{"compound": "a regular Si-O bond near the interface of HfO2/SiO2 on Si0.75Ge0.25(001) strained to Si", "system": "0.5 Å into the amorphous SiO2 from interface 1, the upper (001) face of Si0.75Ge0.25 against SiO2, total charge 0, reaction: Si-O + H2O → Si-OH + H-O", "method": "r2SCAN+rVV10", "remark": "one path at one site in one model; the end differs between HSE06 and r2SCAN; not checked against measurements", "energy of the final state relative to the neutral site alone and H2O in the gas [eV]": 0.16}
{"compound": "regular Si-O bond near the interface of SiO2 on Si(001)", "system": "0.7 Å into the amorphous SiO2 from interface 1, total charge 0, reaction: among the atoms of Si-O + H2O, a step that breaks O-H and forms Si-O and O-H", "method": "r2SCAN+rVV10", "remark": "one path at one site in one model; not checked against measurements", "energy of the final state relative to the neutral site alone and H2O in the gas [eV]": 0.71}
{"compound": "regular Hf-O bond near the interface of amorphous HfO2 on monolayer WSe2", "system": "2.4 Å into the amorphous HfO2 from interface 1, total charge 0, reaction: Hf-O + H2O → Hf-OH + H-O", "method": "RPBE", "remark": "one path at one site in one model; the end is hardly a minimum; the products have a lower arrangement; not checked against measurements", "energy of the final state relative to the neutral site alone and H2O in the gas [eV]": 1.14}